{"formula": "a free-standing (101) film of 6 cation layers cut from tetragonal (P42/nmc) HfO2", "case": "indexed on a 3.6 × 3.6 × 5.2 Å cell, bare, doped with 1 Ta for Hf and 1 N for O per 45 Å² cell, dopants in the middle layers", "xc": "r2SCAN+rVV10", "remark": "not checked against measurements; the doped film is only metastable", "site-averaged tantalum effective coordination number": 4.5, "mean Ta–ligand bond length [Å]": 1.967, "mean net atomic charge of Ta from Bader analysis [e]": 2.84, "mean number of cations bound to N": 4, "mean N–ligand bond length [Å]": 2.160, "mean net atomic charge of N from Bader analysis [e]": -1.60}